1. BiInTe3 (space group R3m): HSE06+D3 volume 31 Å³ per atom